{"formula": "Cd3Be2Se5", "sg": "R3m, No. 160", "case": "constrained to the Be2Zn3Se5 lattice", "xc": "DD-r2SCANH", "calculated smallest direct gap [eV]": 2.746}
{"formula": "YAsO3", "sg": "R3m, No. 160", "xc": "PET-MAD-S 1.6 (machine-learned potential)", "cell volume per atom [Å³ per atom]": 17.4}
{"formula": "CuGaSTe", "sg": "P-3m1", "xc": "HSE06+D3(BJ)", "E_f [eV/atom]": -0.09}
{"formula": "GaAcSrO4", "sg": "I4mm, No. 107", "case": "constrained to the SrAcAlO4 lattice", "xc": "DFT-r2SCAN", "static εr": 18.3}